crystal	space group	case	theory	remark	isotropic ²⁹Si hyperfine coupling a [MHz]	axial ²⁹Si hyperfine coupling b (A∥ = a + 2b) [MHz]
4H-carborundum	-	substitutional Ta impurity at the Si site (Ta_Si), 4H polytype, charge 0, spin 1/2, on the quasi-cubic site of Si, about C1 symmetry, nucleus: Si with 4 C at 1.87 to 1.91 Å, 2.99 Å from the atom with the most spin	DD-PBE0 on HSE06 geometries	not fully relaxed; rough, as it's sensitive to the k-mesh; the isotropic part lacks core polarization	-32.5	-0.90
diamond cubic Si	Fd-3m	Bi on Si's site next to Pt on Si's site, charge 0, spin 1/2, about Cs symmetry, nucleus: Si with 3 Si at 2.34 Å and 1 Bi at 2.63 Å, 4.43 Å from the atom with the most spin	r2SCAN on HSE06 geometries	the ground state is unsure; the isotropic part lacks core polarization	-22.1	-7.89